Hf$_2$Fe$_2$Ir$_2$InGa (P-4m2) by PET-OMat-S (machine-learned potential) -> min. optical phonon freq. at Γ (imag. as negative) 64.81 cm⁻¹
ZnTe (P-3m1) by rev-vdW-DF2 -> calculated direct gap E$_g$,dir 0.765 eV; vs expt.: ZnTe (sphalerite, F-43m): band gap = 2.25 eV (at Γ)
Pt$_5$Ni$_2$ (I4/mmm), +1.5% uniaxial strain parallel to [110] by HSE06 -> calculated energy gap 0.00 eV
ZnHfNbC (P2/m) by r2SCAN -> bulk elastic modulus 147 GPa
HfPdMn (I4mm) by r2SCAN (remark: not the ground state) -> elastic stiffness coefficient c$_{12}$ 106.4 GPa, elastic stiffness coefficient c$_{13}$ 107.3 GPa, elastic stiffness coefficient c$_{33}$ 172.4 GPa, elastic stiffness coefficient c$_{44}$ 70.54 GPa, largest atomic spin magnetic moment 3.876 Bohr magnetons, ν$_H$ 0.316
Sc$_2$PbZrO$_6$ (R3) by mTASK -> photon energy at which the absorption coefficient reaches 10 μm⁻¹ 5.025 eV, R(589 nm) 12.57 %, refractive index at 589 nm 2.098, extinction coefficient k at 589 nm 0.000, refractive index at 193 nm 2.961, extinction coefficient k at 193 nm 0.794
MgVO3 (Cmcm) by LDA+U (remark: doubtful) -> conduction-band effective mass 2.24 m₀
Mg$_4$S$_2$SeTe (P4/mmm) by PBEsol -> formation energy from the elements -1.18 eV/atom
PbZn$_5$S$_4$Te$_2$ (R3) by TASK -> photon energy at which the absorption coefficient reaches 10 μm⁻¹ 3.844 eV, R(589 nm) 17.85 %, refractive index at 589 nm 2.463, extinction coefficient k at 589 nm 0.000, refractive index at 193 nm 2.232, extinction coefficient k at 193 nm 1.700
FeCo$_2$Sn (P4/mmm) by PBEsol -> electronic DOS in a window of about ±0.2 eV centered on the Fermi energy 0.924 states/eV per atom, mean Fermi velocity ⟨v$_F$⟩ 2.416 10⁵ m/s, spin polarization near the Fermi level -57.01 %, largest atomic spin magnetic moment 2.779 Bohr magnetons
TiZr$_3$S$_4$Se$_4$ (P3m1), uniaxial strain ∥ [1-100]: +1%, transverse dimensions constant by HSE06+D3 -> calculated direct gap E$_g$,dir 1.065 eV, strain energy 0.797 meV per atom, stress along the uniaxial loading direction (positive for tension) 1.239 GPa
Ca$_2$MgPd$_4$Al$_3$ (P-4m2) by TPSS -> electronic DOS in a window of about ±0.2 eV centered on the Fermi energy 0.453 states/eV per atom